| Formula | Case | Functional | Remark | Fermi energy relative to the Si VBM at which charge states +2 and +1 are equally stable [eV] | Distance of the (+2/+1) trap level below EC of Si [eV] | Et − Ev (+2/+1), a-SiO2 [eV] | Trap depth below the conduction band of amorphous SiO2, +2/+1 transition [eV] |
|---|---|---|---|---|---|---|---|
| V_O near the SiO2/Si(001) interface, model 3 | interface 1, depth 0.4 Å into a-SiO2, 2 silicon neighbors | HSE | one site in one model; a metastable level; this method missed its lab check | 0.27 | 0.86 | 3.72 | 3.75 |